First-principles data

OH-covered amorphous HfO₂ (6.7 nm⁻²) whose OH was then replaced by Br at 1.7 nm⁻², recoil ejection of HfBr from the surface, single trajectory, 16.45 eV kick to the whole HfBr group along the outward normal (5 Hf-O surface bonds, Hf 2.58 Å below the topmost atom), 1.19 nm² cell at 0 K, fragment taken as the kicked atoms with the ligands they carried, less any lost on the way by r²SCAN molecular dynamics (remark: may be off, as the trajectory didn't conserve energy well; a learned potential made the glass) => peak force opposing the fragment's departure 7.58 eV/Å, Δz of the departing fragment at the maximum restoring force 1.19 angstrom